DFT results

hybrid DFT (HSE06) gives the Cu interstitial adjacent to a C atom occupying an O lattice site (Cu_i–C_O) in baddeleyite-type hafnia (charge 0, spin 1/2, on the O site with 4 Hf at a mean 2.20 Å, about C1 symmetry, nucleus: Hf with 6 O at 2.04 to 2.31 Å and 1 C at 2.21 Å, 2.21 Å from the atom with the most spin) (remark: hardly checked against measurements for such a metal; the isotropic part lacks core polarization) a ¹⁷⁷Hf principal hyperfine coupling constant (smallest in magnitude) of -6.33 MHz, a hafnium-177 hyperfine interaction tensor eigenvalue with the middle absolute value of -9.95 MHz and a largest-magnitude principal value of the ¹⁷⁷Hf hyperfine tensor of -10.9 MHz.